SiH3Cl adsorbed on Si-terminated IrSi(011) (axes b < a < c) precovered with 2.5 CH2CHCH2 per nm², surface cell area 1.57 nm² by rev-vdW-DF2 → r(Si–H) within the adsorbate 1.49 Å, r(Si–Cl) within the adsorbate 2.07 Å